Calculated properties

body-centered tetragonal Pa (110)/trigonal CaZn2As2 (0001); r2SCAN+rVV10 (remark: this method failed a lab check: work of separation); work of separation 1.86 J/m²